DFT results

According to LAK, PtSn3P2 (space group P1, No. 1) (ε_biax = -2.4% in the (001) plane) has a density of states within about 0.4 eV of the Fermi level of 0.086 states/eV per atom.
At the DFT (PBEsol) level, Sn4S5SeTe2 (space group Cm, No. 8) (+4.5% biaxial strain in (010), no Poisson relaxation) shows an energy relative to the unstrained cell of 19.68 meV/atom and a mean in-plane stress, positive in tension of 2.368 GPa.
Measurements on CsPbCl3 (Pm-3m) find a density of 4.168 g/cm³ (cubic perovskite, 323 K, X-ray) and a = 5.605 Å (perovskite, high-temperature form, above 47 C). According to DFT (PBE), cubic CsPbCl3 (space group Pm-3m) has a density of 3.943 g/cm³, a mean distance to the nearest neighbour of 3.102 Å, a lattice constant a of 5.729 Å and a mean distance from the Pb site to its 6 nearest neighbours of 2.864 Å.
At the DFT (PBEsol) level, BaTaTe3 (space group P6_3/mmc, No. 194) (pressure: 4.5 GPa) shows a volume of 28.4 Å³ per atom.